Simulation summary

- Aurivillius-phase SrBi2Ta2O9 [Cmc21], interstitial F: HSE06 (remark: this charge state isn't settled) distance between F and its nearest neighbor Ta in the -1 charge state 2.10 Å